{"formula": "Hf₂N₄Zr", "sg": "Cmcm", "xc": "r2SCAN shifted to the HSE06 gap", "computed absorption onset relative to the band gap [eV]": 0.81, "direct absorption onset at α = 10 μm⁻¹ [eV]": 1.93, "optical absorption coefficient for vertical transitions at a wavelength of 589 nm [per μm]": 19, "theoretical maximum power conversion efficiency of a 0.5 μm thick solar cell from direct absorption [%]": 12.9}
{"formula": "Br₉Cd₂MgRb₃", "sg": "P3̄m1", "xc": "r2SCAN+rVV10 shifted to the HSE06 gap", "computed absorption onset relative to the band gap [eV]": 0.46, "direct absorption onset at α = 10 μm⁻¹ [eV]": 5.39, "optical absorption coefficient for vertical transitions at a wavelength of 589 nm [per μm]": 0.00, "theoretical maximum power conversion efficiency of a 0.5 μm thick solar cell from direct absorption [%]": 3.5}
{"formula": "CdSSeZn", "sg": "P3m1", "xc": "r2SCAN shifted to the HSE06 gap", "computed absorption onset relative to the band gap [eV]": 0.04, "direct absorption onset at α = 10 μm⁻¹ [eV]": 3.61, "optical absorption coefficient for vertical transitions at a wavelength of 589 nm [per μm]": 0.00, "theoretical maximum power conversion efficiency of a 0.5 μm thick solar cell from direct absorption [%]": 16.2}
{"formula": "Mo₂Se₂Te₄W", "sg": "P3m1", "xc": "r2SCAN+rVV10 shifted to the HSE06 gap", "computed absorption onset relative to the band gap [eV]": 0.60, "direct absorption onset at α = 10 μm⁻¹ [eV]": 1.73, "optical absorption coefficient for vertical transitions at a wavelength of 589 nm [per μm]": 30, "theoretical maximum power conversion efficiency of a 0.5 μm thick solar cell from direct absorption [%]": 16.2}